{"formula": "HCOOH(ads) on F-precovered Mo(321) with an F areal density of 10.8 × 10^14 cm⁻²", "case": "surface cell area 1.11 nm²", "xc": "rev-vdW-DF2", "closest O(ads)–Mo(surf) contact [Å]": 2.29, "longest O-C bond length in the adsorbate [Å]": 1.30, "length of the C–H bond in the adsorbed state [Å]": 1.10, "length of the O–H bond in the adsorbed state [Å]": 1.01}